DFT results

- YNiCuZn (R3m): PET-OMat-S (machine-learned potential) bulk modulus 80 GPa